r2SCAN gives Ni₂PSn [Pnma, orthorhombic] a plasma energy ħω_p of 4.45 eV, a Fermi-surface rms average of vF of 6.07 ×10⁵ m/s, a ρ·λ of 15.6 ×10⁻¹⁶ Ω m², a minimum plasma frequency of 3.20 eV, a maximum plasma frequency of 5.86 eV and a resistivity scaling figure of merit ρλ for the best axis of 9.76 ×10⁻¹⁶ Ω m².

r²SCAN+rVV10 predicts that C2H6MnO6P2 [P-1] has an electron effective mass along a direction 4° from [11̄0] of 3.6 m_0.

r2SCAN gives Ag₂AlSiSr [Imm2, orthorhombic] (remark: metallic, and in good metals electrons carry most of the heat) a Pugh's ratio B/G of 2.17, a speed of sound (longitudinal) of 4.49 km/s, a transverse sound velocity of 2.40 km/s, an average speed of sound of 2.68 km/s, a characteristic Debye temperature Θ of 288 K and a minimum lattice contribution to the thermal conductivity of 0.68 W/(m·K).

r2SCAN gives CoGdOs [Imma, orthorhombic] a magnetization of 1.27 T and a spin polarization ratio at the Fermi level of 40 %.

r2SCAN gives Al₄BaIr [Pmma, orthorhombic] a real permittivity ε′ at 633 nm of 4.5 and an imaginary part of the dielectric function at 633 nm of 17.

r²SCAN shifted to the HSE06 gap gives KO₈S₂Yb [P1̄, triclinic] an E_onset (direct absorption, α = 1/μm) of 4.07 eV, a theoretical absorption onset relative to the band gap of 0.03 eV, an E_onset (direct absorption, α = 10/μm) of 4.29 eV, an α at 589 nm (direct transitions only) of 0.00 per μm and an ideal solar cell efficiency for a 0.5 μm thick absorber with direct absorption only of 0.0 %.

r2SCAN predicts that Ba₂Li₄P₄Sr [Immm, orthorhombic] has a theoretical Eg (direct) of 0.82 eV.

r2SCAN predicts that AgAs₂PdSr [P4/nmm, tetragonal] has an imaginary part of the interband dielectric function at 3 eV of 7.4 and an imaginary part of the interband dielectric function at 5 eV of 6.9.

r2SCAN gives Ca4PuH10 [R-3m] a DOS at the Fermi level of 0.039 per eV per atom.

r2SCAN predicts that Li12Mg3Si4 [I-43d] has a plasma energy ħω_p of 1.40 eV, a Fermi-surface rms average of vF of 3.77 ×10⁵ m/s and a ρ·λ of 106 ×10⁻¹⁶ Ω m².

r2SCAN predicts that Sc2PaMoO8 [Cmmm] has a magnetization M of 0.00 μB per atom.

HSE06 predicts that AsMgNTh [R3̄m, rhombohedral] has a theoretical Eg (direct) of 2.15 eV, a theoretical band gap including spin-orbit coupling of 1.91 eV and a theoretical Eg^dir (with SOC) of 2.05 eV.

r²SCAN shifted to the HSE06 gap with spin–orbit coupling predicts that Bi₂InO₇Ta [Imma, orthorhombic] has a refractive index along the a axis at 589 nm of 2.62, a real part of the refractive index for E ∥ b at 589 nm of 2.58 and a real part of the refractive index for E ∥ c at 589 nm of 2.56.

r2SCAN gives GaSbZr₂ [P2₁/m, monoclinic] a Zr 4d PDOS per atom integrated over occupied states of 3.2, an occupied Zr 4d band center relative to the Fermi level of -2.21 eV, a Ga 4s PDOS per atom integrated over occupied states of 1.2, an occupied Ga 4s band center relative to the Fermi level of -6.92 eV, a Ga 4p PDOS per atom integrated over occupied states of 2.3 and an occupied Ga 4p band center relative to the Fermi level of -3.12 eV.

r2SCAN gives AlFe₆Sc₁₂ [Im3̄, cubic] a magnetization M of 0.44 μB per atom.

r2SCAN predicts that F₆GeK₂ [P3̄m1, trigonal] has an effective mass of electrons of 0.67 m_0.

r2SCAN gives AuCuSbTe [R3̄m, rhombohedral] an average Bader charge of Cu of 0.22 e, an average Bader charge of Au of -0.50 e, an average Bader charge of Sb of 0.61 e and an average Bader charge of Te of -0.32 e.

r²SCAN+rVV10 predicts that NaBiIn4S8 [R3m] has an electric field gradient (EFG) Vzz at sodium nuclei of -0.42 ×10²¹ V/m², a quadrupole asymmetry parameter for sodium of 0.00, a magnitude of CQ(Na) of 1.06 MHz, a highest Na NQR frequency of 0.528 MHz, an electric field gradient (EFG) Vzz at bismuth nuclei of -9.91 ×10²¹ V/m² and a quadrupole asymmetry parameter for bismuth of 0.00.

r2SCAN gives P₅Sc₆Se [C2/m, monoclinic] an average interband ε₂ between 800 and 2500 nm of 3.1.

r2SCAN gives Mn₂Mo [P6₃/mmc, hexagonal] a mean atomic volume of 13.5 Å³/atom.

r²SCAN+rVV10 predicts that ZnICl [Cmmm] has an effective mass of electrons of 0.31 m_0.

r2SCAN gives AuCaGa₂Pd [I4̄m2, tetragonal] a plasma energy ħω_p of 5.90 eV, a Fermi-surface rms average of vF of 8.05 ×10⁵ m/s, a ρ·λ of 11.7 ×10⁻¹⁶ Ω m², a minimum plasma frequency of 5.71 eV, a maximum plasma frequency of 5.99 eV and a resistivity scaling figure of merit ρλ for the best axis of 11.0 ×10⁻¹⁶ Ω m².

r2SCAN predicts that Gd3VO7 [C2221] has a calculated density of 7.27 g/cm3.

r²SCAN+rVV10 predicts that C₁₆H₁₈O₄ [P1̄, triclinic] has a C 2p PDOS per atom integrated over occupied states of 2.7, a VBM-referenced center of mass of the occupied C 2p partial DOS of -4.96 eV, a H 1s PDOS per atom integrated over occupied states of 0.7, a VBM-referenced center of mass of the occupied H 1s partial DOS of -5.08 eV, an O 2p PDOS per atom integrated over occupied states of 4.5 and a VBM-referenced center of mass of the occupied O 2p partial DOS of -3.72 eV.

r²SCAN+rVV10 predicts that Cs7SbH2Br2 [Imm2] has an electron effective mass me* along the b direction of 0.41 m_0, an electron effective mass along [001] of 0.48 m_0 and an electron mass parallel to the a-axis of 0.50 m_0.

r2SCAN gives Ga₅Mg₆Sn [Cmmm, orthorhombic] a real permittivity ε′ at 633 nm of -8.2 and an imaginary part of the dielectric function at 633 nm of 13.

r²SCAN+rVV10 predicts that ZrPoO [P4/nmm] has a density of states effective mass for electrons of 3.9 m_0, an effective density of states at the conduction band edge at room temperature of 1.9e+20 per cm³, an energy separation to the next conduction band of 0.18 eV, a hole effective mass of 0.41 m_0, a hole density-of-states effective mass of 2.6 m_0 and a VB effective density of states at room temperature of 1e+20 per cm³.

r2SCAN predicts that Nb₂RhZn [Pmmm, orthorhombic] has a DOS at the Fermi level of 0.57 per eV per atom.

r2SCAN gives Fe₂Hf₃Ni [P4/mmm, tetragonal] a bulk modulus K of 154 GPa.

r2SCAN gives Ba₂Nb₂O₇ [C2/m, monoclinic] an electric field gradient (EFG) Vzz at barium nuclei of 8.91 ×10²¹ V/m², a quadrupole asymmetry parameter for barium of 0.69, a magnitude of CQ(Ba) of 50.8 MHz, a highest Ba NQR frequency of 27.3 MHz, an electric field gradient (EFG) Vzz at niobium nuclei of 4.92 ×10²¹ V/m² and a quadrupole asymmetry parameter for niobium of 0.23.

r2SCAN predicts that SrRuSbO6 [P312] has an energy above the convex hull of 22 meV per atom, a cohesive energy per atom of 4.93 eV atom⁻¹, a calculated density of 5.27 g/cm3 and a formation enthalpy with spin-orbit coupling of -1.847 eV atom⁻¹.

r²SCAN+rVV10 predicts that Au₂BiSb₃ [R3̄, rhombohedral] has a ρλ product along the least favorable axis of 18.9 ×10⁻¹⁶ Ω m².